First-principles data

- monoclinic BaSn(OH)6 (barium hexahydroxostannate) (P21/c, monoclinic): DFT (r2SCAN) B_0 44 GPa
- trigonal WMoCr (P3m1, trigonal): DFT (r2SCAN) B_0 267 GPa
- RbTbSe2 (R-3m): r²SCAN+rVV10 B_0 42 GPa
- tetragonal Sr3Ru2O7 (bilayer strontium ruthenate) (I4/mmm, tetragonal): DFT (r2SCAN) B_0 156 GPa
- orthorhombic VMnAs2 (Pnnm, orthorhombic): DFT (r2SCAN) B_0 80 GPa
- orthorhombic V5Ru (Cmmm, orthorhombic): DFT (r2SCAN) B_0 223 GPa
- cubic Cs2AgYCl6 (Fm-3m, cubic): r²SCAN+rVV10 B_0 32 GPa
- Yb2CdGe2 (P4/mbm): DFT (r2SCAN) B_0 62 GPa
- orthorhombic Rb2MoS4 (rubidium tetrathiomolybdate) (Pnma, orthorhombic): r²SCAN+rVV10 B_0 19 GPa
- orthorhombic NaAc(CO3)2 (Pmc21, orthorhombic): DFT (r2SCAN) B_0 70 GPa
- AgMgP2O7 (C2): DFT (r2SCAN) B_0 113 GPa
- trigonal W2TeSeS2 (P3m1, trigonal): r²SCAN+rVV10 B_0 55 GPa
- YGa5Al (P4/mmm): DFT (r2SCAN) B_0 68 GPa
- monoclinic Li2Sn(OH)6·2H2O (P21/c, monoclinic): r²SCAN+rVV10 B_0 49 GPa
- orthorhombic Na3PaO4 (Fmmm, orthorhombic): DFT (r2SCAN) B_0 73 GPa
- AgAu6Sn (P-6m2): DFT (r2SCAN) B_0 128 GPa